Calculated properties

Q: What does BLYP give for ordered Rb0.5Li0.5Au in P4/mmm (at 8 gigapascals) (remark: doubtful)?
A: The average electron speed at the Fermi level is 6.106 10⁵ m/s.

Task: estimate the optB88-vdW result for PtCoOSe in R3m (under uniaxial strain of +2.25% in the [1-100] direction, other dimensions fixed).
Answer: average electron speed at the Fermi level 3.160 10⁵ m/s, strain energy per atom 3.398 meV per atom and stress along the uniaxial loading direction (positive for tension) 3.609 GPa

Task: estimate the r²SCAN result for ordered W0.5Mo0.5N in P3m1 (under biaxial strain of +3% in the (10-10) plane) (remark: doubtful: the k-mesh, or the interpolation on it, may be too coarse).
Answer: average electron speed at the Fermi level 3.793 10⁵ m/s

Q: What does RPBE give for NiAg in P4/mmm?
A: The average electron speed at the Fermi level is 2.646 10⁵ m/s and the highest spin moment of any atom is 0.346 μB.

Task: estimate the PBEsol+D3(BJ) result for KI3 in I4/mmm.
Answer: average electron speed at the Fermi level 6.649 10⁵ m/s

Q: What does PBE+SOC give for Se in Pm-3m (+3.6% biaxial strain in the (001) plane) (remark: doubtful)?
A: The average electron speed at the Fermi level is 13.07 10⁵ m/s and the strain energy per atom is 23.24 meV per atom.

Task: estimate the LAK result for CoNiSnSi in P4mm.
Answer: average electron speed at the Fermi level 3.634 10⁵ m/s

Q: What does GGA-PBEsol give for Au3Sb in P-6m2 (remark: doubtful)?
A: The average electron speed at the Fermi level is 9.689 10⁵ m/s.

Task: estimate the r²SCAN result for theta-CuGa2 (under biaxial strain of +3% in the (001) plane) (remark: doubtful).
Answer: average electron speed at the Fermi level 10.88 10⁵ m/s and strain energy per atom 10.04 meV per atom

Task: estimate the GGA-PBEsol result for BaZrO2 in R3m (under uniaxial strain of -3% in the [0001] direction, other dimensions fixed).
Answer: average electron speed at the Fermi level 1.869 10⁵ m/s

Task: estimate the AM05 result for ZrN in P63/mmc (uniaxial strain ∥ [11-20]: -0.75%) (remark: doubtful).
Answer: average electron speed at the Fermi level 4.835 10⁵ m/s

Task: estimate the PW91 result for AuGaSe2 in P3m1 (remark: doubtful).
Answer: average electron speed at the Fermi level 3.108 10⁵ m/s

Task: estimate the GGA-PBE result for ScPt in Pm-3m (at the lattice parameters of ScRu).
Answer: average electron speed at the Fermi level 7.757 10⁵ m/s

Q: What does LAK give for PbVN2 in R-3m?
A: The average electron speed at the Fermi level is 4.895 10⁵ m/s.

Q: What does MS2 give for L12 Ni3Si?
A: The average electron speed at the Fermi level is 1.798 10⁵ m/s.

Q: What does DFT-LDA give for TaN in P63mc (remark: doubtful)?
A: The average electron speed at the Fermi level is 3.367 10⁵ m/s.